## bixbyite indium oxide (space group Ia3̄, no. 206), substitutional Co on the In site (Co_In), charge -1, spin 3/2, on the In site with 6 O at a mean 2.19 Å, about C2 symmetry, nucleus: In with 6 O at 2.11 to 2.25 Å, 3.83 Å from the atom with the most spin, mean of 2 alike
DD-PBE0 on HSE06 geometries results
NQCC of ¹¹⁵In: 132 MHz
integrated spin magnetization in the atom's Voronoi volume: 0.002 electrons